The initial uptake of tetrakis(dimethylamido)hafnium after the inhibitor bis(dimethylamino)dimethylsilane (100 Pa; a layer with a one-molecule gap in each cell wherever it stays) on bare W(110) versus AlN(0001), with NH2 on three in four of the top Al atoms and NH3 on the rest (precursor at 10 Pa) was studied in transition-state theory on optB88-vdW//r2SCAN+rVV10 (no better than guessing on published processes) (remark: r2SCAN+rVV10 missed its lab check on sticking probabilities; first steps on ideal surfaces, not a film's selectivity; this approach missed its lab check on selectivity; uptake on W(110) may be too high), where its base-10 logarithm of the uptake rate on W(110) relative to AlN at 150 °C equals 7.1, its base-10 logarithm of the uptake rate on W(110) relative to AlN at 250 °C equals 7.3 and its base-10 logarithm of the uptake rate on W(110) relative to AlN at 350 °C equals 7.4.

the cyclic fragment cyclo[CH(SiI)CHCHCHCH] on Ru/Si-terminated RuSi(110) with CsCl-type structure was studied in rev-vdW-DF2, where its total net Bader charge summed over the adsorbate atoms equals -0.05 e, its ΔΦ_ads at an area of 0.97 nm² per adsorbate equals -0.44 eV and its harmonic ν_max of the adsorbate equals 3101 1/cm.

the surface reaction CH3C(C)CHC(C)CH(ads) + O(ads) → CH3C(C)CHC(C)C(ads) + OH(ads) on Ru(0001) was studied in RPBE//rev-vdW-DF2, where its energy barrier measured from the isolated adsorbed reactants equals 1.76 eV.

An O atom (neighbours Zn at 2.00 Å (which has 4 O), Zn at 2.02 Å (4 O), In at 2.18 Å (5 O), In at 2.25 Å (6 O); 2.7 Å from the defect) at an O vacancy (charge 0; the missing O was bonded to 2 Ga and 1 Zn; nearest metals Ga at 1.4 Å, Ga at 1.7 Å, Zn at 2.0 Å, Zn at 3.0 Å and In at 3.2 Å) in amorphous InGaZnO_x (In/Ga/Zn molar ratio 2/1/2) (1 eV broadening, energy scale calibrated to ZnO's measured peak) was studied in r2SCAN with a full core hole (remark: not checked against measurements; a learned potential made the glass), where its cross section at the 1st of 2 maxima in the O K-edge NEXAFS spectrum equals 1.04 Mb and its O K-edge absorption cross section at the 2nd of 2 peaks equals 0.79 Mb.

the gas-phase dissociation TaF5(thf) → TaF5 + THF (thf: tetrahydrofuran) was studied in PBE0-D3(BJ)//ωB97X-D3(BJ) (remark: not checked against measurements), where its bond cleavage energy at 0 K equals 1.20 eV.

the formation of the Ru(OH)3⁺/OH⁻ ion pair in electron collisions with free Ru(OH)4 molecules was studied in ωB97M-V//ωB97X-D3(BJ) (remark: not checked against measurements), where its thermodynamic threshold (T = 0 K) equals 9.70 eV.

Within dielectric-dependent range-separated hybrid r2SCAN, Cu substitutional at the Mo site of freestanding single-layer 2H-MoSe2 (remark: such values missed their lab check) is found to have a trap level Et − Ev (1+/0) of 0.45 eV, a trap depth Ec − Et (1+/0) of 1.98 eV, an ε(+1/0) vs. vacuum of -5.53 eV, a trap level Et − Ev (0/1-) of 1.49 eV, a trap depth Ec − Et (0/1-) of 0.94 eV and an ε(0/-1) vs. vacuum of -4.49 eV.

Within harmonic transition-state theory on r2SCAN+rVV10//rev-vdW-DF2, CH3CH(CH3)OH* dissociation to CH3C(CH3)OH* + H* at the (0001) surface of cobalt (remark: the same calculation in rev-vdW-DF2 missed its lab check on barriers) is found to have a log10 k_fwd (s⁻¹) at 200 °C of 2.9, a log10 k_fwd (s⁻¹) at 300 °C of 4.6, a log10 k_fwd (s⁻¹) at 400 °C of 5.8, a log10(k_rev/s⁻¹) at 300 °C, per site at unit coverages of 7.0 and a log10 of the reactive uptake coefficient per gas-surface collision at T = 300 °C of -4.9.

the aqueous reaction Si(OH)2(OSiH3)(CH(CH3)2) + H2O → Si(OH)3(CH(CH3)2) + SiH3(OH) (undissociated molecules at 1 mol/L in pure water, no explicit solvent) was studied in r2SCAN-D4/SMD//B3LYP-D4 (remark: checked against only a few measurements), where its reaction free energy at 25 °C equals 5.8 kJ mol⁻¹.

V_O plus 2 N replacing 2 neighboring O, near the a-HfO2/a-InGaZn4O7 heterointerface (0.6 Å into the amorphous InGaZn4O7 from interface 1) was studied in hybrid DFT (HSE06) (remark: one site in one model; this method missed its lab check), where its Fermi contact coupling of 69Ga at the atom carrying the most spin, charge state -1 equals 1419.2 MHz.

Within HSE06-D3//r2SCAN+rVV10, SnCl4 on an a-Al2O3 surface with an OH density of 7.2 nm⁻² (coverage 0.90 per nm², intact) (remark: not checked against measurements; one small patch, and a learned potential made the glass; the surface is metastable, as it has a lower form) is found to have an E_slab+ads − E_slab − E_ads,free of -1.65 eV.

Off-center O on the Pd site in PdSi (palladium monosilicide) (space group Pnma) was studied in DFT (r2SCAN), where its relaxation volume in a 192-site supercell equals -1.3 Å³, its separation between the defect atom and its nearest Si neighbour equals 1.75 Å, its off-centre displacement of the O defect atom from its site equals 1.30 Å and its Bader net charge of the oxygen atom forming the defect equals -1.77 e.

Within B3LYP-D4/C-PCM, the second intermediate in the aqueous cleavage of the Si-O bond of Si(OPO(OH)2)(OSiH3)2-OSiH3 (a cluster model of SiO2) by water (3 further explicit waters, in pure water, associative path; at this point: adduct) is found to have a length of the Si–O bond to the leaving group of 1.687 Å.

Within DD-RSH-CAM, B(C) in Si2CN4 (silicon carbodiimide nitride) (space group Aea2) (remark: a lower state may be missing; this method missed its lab check on levels) is found to have a full width at half maximum of the emission band at 300 K for electron capture at charge 0 of 0.69 eV.

Within DFT (r2SCAN), an O atom (bonded to 1 In and 3 Zn; 3.23 Å from the defect) at an O vacancy (charge 0; the missing O was bonded to 1 In and 3 Zn; nearest metals Zn at 1.7 Å, Zn at 1.8 Å, Zn at 2.1 Å, In at 2.2 Å and Zn at 2.9 Å) in a-In-Zn-O (cation ratio In:Zn = 1:5) (remark: such values missed their lab check; a learned potential made the glass; it may ionize in a larger cell) is found to have a C_Q (e²qQ/h) of ¹⁷O of -1.39 MHz and an asymmetry ηQ of the quadrupole coupling tensor of 0.30.

Within scalar-relativistic r2SCAN, an isolated pair of neutral S and Cr atoms (lowest electronic state found, the interaction energy over the bare nuclei's repulsion) (remark: not checked against measurements) is found to have a V(r)/[Z₁Z₂e²/(4πε₀r)] at a separation of 0.2 Å of 0.268, a V(r)/[Z₁Z₂e²/(4πε₀r)] at a separation of 0.25 Å of 0.215, a V(r)/[Z₁Z₂e²/(4πε₀r)] at a separation of 0.3 Å of 0.169, a V(r)/[Z₁Z₂e²/(4πε₀r)] at a separation of 0.35 Å of 0.134, a V(r)/[Z₁Z₂e²/(4πε₀r)] at a separation of 0.4 Å of 0.108 and a V(r)/[Z₁Z₂e²/(4πε₀r)] at a separation of 0.45 Å of 0.0882.